## the gas-phase reaction CoCp2 → Co + [CH]1[CH][CH][CH]([CH]2[CH][CH][CH][CH]2)[CH]1
transition-state theory on r2SCAN-D4//PBE0-D3(BJ) with Lindemann falloff results
remark: the same calculation in ωB97M-V missed its lab check on main-group rates; the saddle lies below the separated products; a ground state's spin is unsure; a bond opens before this saddle, over an unknown barrier; the products need a change of spin
upper bound on the rate constant as log10(k/s⁻¹), 300 °C, 100 Pa N2: -26.6

## unsupported (110) nanosheet of 10 cation layers taken from cubic rock-salt MgO (Fm-3m), 2×2 cell, with 1 × (3 O replaced by 2 N) on each face per 50 Å² cell
one-shot HSE06 on r2SCAN+rVV10 orbitals and geometries results
remark: this method missed its lab check; the k-mesh can miss a band edge
ionisation potential from the bulk valence band maximum averaged over the two faces: 6.46 eV

## a-SiO2 with a surface OH coverage of 4.1 per nm², reaction O-H* + MoOF4 → O-MoOF3* + HF, surface cell area 1.45 nm², p = 10 Pa
transition-state theory on HSE06-D3(BJ)//r2SCAN+rVV10 results
remark: r2SCAN+rVV10 missed its lab check on sticking probabilities; one patch of a glass that a learned potential made; the slab has a lower form
Arrhenius parameter E_a for the rate constant from the adsorbed state at 250 °C: 0.36 eV
log10[k(250 °C)/s⁻¹] for the adsorbed precursor state reacting: 9.0
lg(k_rev/s⁻¹), T = 250 °C: 11.1
log10 of the reactive sticking probability at 250 °C: -0.2

## gas-phase reaction WHF5 → WF5 + H
ωB97M(2)//PBE0-D3(BJ) results
remark: not checked against measurements
BDE at 298 K: 203.4 kJ mol⁻¹